Computed values

r2SCAN+rVV10 predicts that the band of the antisymmetric Si-O stretch of O bonded to two Si (mixed with the Si-O stretch of OH bonded to Si; bend of OH bonded to Si; the lower in wavenumber of 2 such; 2 modes per cell) at the reacting site after the step O-H* + O-Si(nPr)Cl2* → (O)2Si(nPr)Cl* + HCl (earlier: Si(nPr)Cl3 binds at O-H and loses Cl as HCl) on amorphous SiO₂ with a surface OH density of 4.1 nm⁻² (cell covering 1.5 square nanometres) (remark: such values missed their lab check in r2SCAN+rVV10; one small patch, and a learned potential made the glass; the product may have lower forms) has a harmonic wavenumber (intensity-weighted mean) of 951 cm-1 and a harmonic wavenumber with D in place of H of 899 cm-1.